With rev-vdW-DF2, we obtain for SiHOC(CH3)(CHC(CH3)(O)) surface species on Si-terminated NiSi2(111) a shortest bond from adsorbate O to surface Si of 1.70 Å, a shortest bond from adsorbate C to surface Si of 2.02 Å, a shortest bond from adsorbate Si to surface Ni of 2.32 Å, a shortest bond from adsorbate Si to surface Si of 2.38 Å, a longest C-C bond length within the adsorbate of 1.53 Å and a longest C-O bond length within the adsorbate of 1.45 Å.
With rev-vdW-DF2, we obtain for OH on Ni-terminated δ-Ni2Si(100), axes b < a < c a shortest bond from adsorbate O to surface Si of 1.76 Å, a shortest bond from adsorbate O to surface Ni of 2.06 Å and a O-H bond length within the adsorbate of 0.98 Å.